First-principles data

* rock salt ZnO in Fm-3m, cubic, relaxed from the rocksalt structure: rigid-ion Morse (force field) relative total energy (P42/mmc phase taken as zero) -397.0 meV per atom